crystal; space group; case; method; result
GeSi4; I-4m2; under 1 GPa pressure; PBEsol; lowest ω_opt(Γ) (< 0 if imaginary) 81.13 1/cm
SnGeSi; Cm; -; HSE06; volume per atom 25.5 Å³ per atom